Crystal & Symmetry & Case & Theory & Result \\
\hline
K1 Sc1 Se4 Sr2 & Cmmm & gap: HSE06 & the Bethe-Salpeter equation (on r²SCAN's bands, from HSE06's gap) & photon energy of the first bright exciton (counted from HSE06's gap) 2.33 eV \\
Al1 Na1 S2 & I4/mcm & - & G0W0@r²SCAN & calculated excess of the least direct gap over the band gap by G0W0, before the exciton 0.27 eV \\
Cr1 F2 O4 Re1 & P1 & - & r²SCAN+U & net magnetic moment 0.00 μB per atom \\
Br1 Cl4 N1 & R3m & - & r²SCAN+D4 & net magnetic moment 0.00 μB per atom \\
K2Co2O5 & Fdd2 & - & r²SCAN+U & net magnetic moment 0.00 μB per atom \\
Pr1 Te2 Tl1 & R-3m & - & r²SCAN+rVV10 & formation energy -1.25 eV per atom \\
Fe6 Li1 P4 & P-6m2 & - & r2SCAN & size of the spin polarisation at Fermi level 6 % \\
Ca1 P1 Pt3 & P4/nmm & - & r²SCAN+rVV10 & formation energy -0.94 eV per atom \\
Cs1 Pb1 & C2/c & - & r2SCAN & net magnetic moment 0.00 μB per atom \\
As2 O9 Sr1 Ta2 & R32 & - & the learned potential PET-MAD, at its own relaxed structure and not DFT's & volume in a learned potential, at its own relaxed structure 13.85 Å³ per atom; formation energy in a learned potential, at its own relaxed structures -2.469 eV per atom; energy above rivals in a learned potential, at its own relaxed structures 103 meV per atom \\
Be1 F1 Li1 O1 & P-3m1 & - & r2SCAN & net magnetic moment 0.00 μB per atom \\
K1 Na1 O6 V2 & C2/c & - & HSE06 & calculated least direct gap 4.87 eV \\
Cl2 F2 Ti1 & C2/m & - & a learned potential, harmonic, on a structure that the potential relaxed and DFT didn't & lowest optical phonon at Γ (negative if imaginary) by a learned potential 53 cm⁻¹; highest phonon at Γ without the LO shift by a learned potential 546 cm⁻¹; lowest phonon among the waves that double the cell (negative if imaginary) by a learned potential 22 cm⁻¹; most imaginary phonon (negative, or 0 if there is none) by a learned potential 0 cm⁻¹; top of the phonon spectrum by a learned potential 629 cm⁻¹; mean phonon frequency by a learned potential 262 cm⁻¹ \\
Bi1 I3 O3 Sr3 & R-3 & - & r²SCAN+rVV10 & calculated band gap 4.38 eV \\
Li1 Mn1 Pt1 Si1 & F-43m & - & r2SCAN & largest atomic moment 3.87 μB; magnetisation 0.87 T; size of the spin polarisation at Fermi level 100 %; lead of parallel spins over the best other order 64 meV per magnetic atom \\
vanadium difluoride & P-3m1 & - & r²SCAN+rVV10 & calculated least direct gap 2.43 eV \\